AlAsO4 in I-4; LDA; theoretical Eg (direct): 4.429 eV
Al2AsSb in P3m1; HSE; theoretical Eg (direct): 0.969 eV